Simulation summary

Within GFN1-xTB (tight binding), ordered AlP₀.₇₅As₀.₂₅ (P4̄m2) (remark: without LO-TO splitting) is found to have a highest-frequency Γ mode without LO–TO splitting of 420 cm-1.
Within DFT (r2SCAN), Ba2PtH4 (I4/mmm) is found to have a wavenumber of the lowest-lying optical phonon at the Brillouin zone centre (negative if imaginary) of 60.85 cm-1.
Within DFT-LDA, WAs2 (C2/m) is found to have a DOS near EF (about ±0.2 eV) of 0.397 states/eV per atom.
Within DFT (r2SCAN), ordered Cs₂AuSb₀.₅As₀.₅ (Amm2) is found to have a wavenumber of the lowest-lying optical phonon at the Brillouin zone centre (negative if imaginary) of 28.03 cm-1, an ε∞ (isotropic average) of 6.348 and an isotropically averaged refractive index n(λ → ∞) of 2.520.